Simulation summary

rhombohedral Bi1 Sb1 Se1 Te2 [No. 160], free-standing 2D crystal, 1L by r2SCAN+rVV10 (remark: doubtful: it includes the strain energy of another functional's geometry) -> energy of formation -0.17 eV/atom
RbKTiCl6 [F-43m] by HSE -> calculated widest gap near the Fermi level 3.432 eV, calculated gap between filled and empty levels 3.432 eV
rhombohedral Ba2 N1 [No. 166], (11-20)-oriented surface, film 9.9 angstroms in thickness by PET-OMat-S (machine-learned potential) -> surface energy 0.21 J/m2
tetragonal Hg1 S2 Zn1 [No. 115] by PBE+D3 -> calculated band gap 0.60 eV
Al2PSb [R3m] by GGA-PBE -> energy of formation -0.31 eV/atom
rutile-type ZrO2 [P42/mnm], (001) surface, 9.7 Å film by RPBE -> ionization energy 5.87 eV
Cu3Au-type Ag3Au, (111)-oriented surface, film 4.7 angstroms in thickness by GGA-PBE (remark: doubtful: it includes the strain energy of another functional's geometry) -> surface energy 0.65 J/m2
cubic Ca4 I4 Si1 [No. 215] by LDA -> hole mass (harmonic mean over directions) 0.510 m_e, highest zone-centre vibration of the computed cell 236.6 cm⁻¹